Calculated properties

Q: What does transition-state theory on r2SCAN+rVV10 (no better than guessing on published processes) give for the initial uptake of MoO2Cl2 after the inhibitor butanal (100 Pa; a full layer wherever it stays) on bare W(110) versus amorphous HfO2 with 6.7 OH per nm² (precursor at 10 Pa) (remark: this method missed its lab check on sticking probabilities; first steps on ideal surfaces, not a film's selectivity; one patch of a glass that a learned potential made; this approach missed its lab check on selectivity; uptake on HfO2 is rough; uptake on W(110) may be too high)?
A: The log10 of the uptake rate ratio of W(110) to HfO2 at 250 °C is 0.0.